Computed values

Task: estimate the PET-OMAD-S (machine-learned potential) result for Y6P2Sb3As [Cm, no. 8].
Answer: isotropic aggregate V_S 2.781 km/s and elastic Debye temperature θ_D 312.7 K

Task: estimate the DFT-HSE06 result for a (11-20)-oriented ordered In0.8Al0.2P0.8Sb0.2 surface [Cm, no. 8] (4.2 Å film).
Answer: ionization potential 5.82 eV

Q: What does DFT-HSE06 give for Ge substituting for Ga in LaRhGa [P4/nmm] (1 in 8)?
A: The substitution energy E_sub is -0.40 eV.

Q: What does DFT-PBEsol give for a (001)-oriented iron metagermanate clinopyroxene surface (5.0 Å film)?
A: The maximum site-projected spin moment is 3.282 Bohr magnetons.